Simulation summary

At the r²SCAN ΔSCF on r²SCAN+rVV10 geometries level, a Zr atom (bonded to 4 Cl, and to 2 Ge of the surface) of intact adsorbed ZrCl4 on buckled-dimer Si0.5Ge0.5(100)p(2×2) surface without adsorbates (coverage 0.82 per nm²) (remark: not checked against measurements; one random arrangement of the alloy; less sure for a transition metal in a compound) shows an initial-state contribution to the zirconium 3d5/2 chemical shift from zirconium with 4 bonded chlorine neighbours in ZrCl4 vapour of 0.15 eV.

According to r²SCAN ΔSCF on r²SCAN+rVV10 geometries, a Zr atom (in Cl3Zr; bonded to 3 Cl, and to 2 F and O of the surface) of reacted ZrCl4 (split into Cl3F2Zr (with F2 from the slab, on O and Zn) and Cl (on Zn)) on fluorinated ZnO(10-10) surface of wurtzite, 11.9 F per nm² (coverage 0.75 per nm²) (remark: not checked against measurements; the surface is metastable, as it has a lower form; other products may be lower; less sure for a transition metal in a compound) has an initial-state contribution to the zirconium 3d5/2 chemical shift from zirconium with 4 bonded chlorine neighbours in ZrCl4 vapour of 1.11 eV.